| Crystal | System | Functional | Remark | Result |
|---|---|---|---|---|
| cleavage of the Ge–Ge bond in the Ge cluster model GeH2(GeH3)-GeH3 by aqueous HF2⁻ | no further explicit waters, etchant at 1 mol/L, direct path with no adduct | ωB97M-V/SMD//B3LYP-D4 | this method missed its lab check; with so few waters the barrier may be far off; ωB97M-V's barriers for Ge and SiGe are far above those from measured etch rates | gas-phase electronic energy component of the Gibbs free energy of activation at 25 °C -11.1 kJ mol⁻¹; continuum solvation contribution to the Gibbs energy of activation at 25 °C 106.0 kJ mol⁻¹; ΔZPVE term in ΔG‡ (25 °C) 2.0 kJ mol⁻¹; thermal enthalpy contribution to the Gibbs free energy of activation at 25 °C 3.9 kJ mol⁻¹; ΔG‡ − ΔH‡ at 25 °C (entropic term, −TΔS‡) 30.9 kJ mol⁻¹ |
| gaseous MoO(SiHCl2)Cl2 | - | ωB97X-D3(BJ) | - | dipole moment μ 1.04 D |
| magnesium oxide | nitrogen replacing oxygen neighboring gallium replacing magnesium, charge +1, spin 1/2, about C2v symmetry, nucleus: O with 1 Ga at 2.06 Å and 5 Mg at 2.11 to 2.18 Å, 2.88 Å from the atom with the most spin, mean of 4 alike | DD-PBE0 on HSE06 geometries | - | isotropic part of the ¹⁷O hyperfine tensor -0.55 MHz; electron–nuclear dipolar coupling constant T for ¹⁷O (A∥ = A_iso + 2T) -1.96 MHz; quadrupolar coupling constant χ of oxygen-17 -2.26 MHz; atomic spin population (Voronoi partitioning) 0.008 electrons |
| reaction SiH3N(CH3)2* → SiH2N(CH3)2* + H* on Si-terminated NbSi2(10-12) precovered with 3.9 N(CH3)2 per nm² | 1.53 nm² cell | r²SCAN+rVV10//rev-vdW-DF2 | the same calculation in rev-vdW-DF2 missed its lab check on clean surfaces' barriers; an adsorbed state may be short-lived; the layer rearranges into a higher form than its reference, and a lower one may exist; getting through the layer probably has a higher barrier; no saddle, as the path falls straight to the products; the top lies below the separated reactants or products | proposed-path barrier height above the adsorbed initial state -0.15 eV |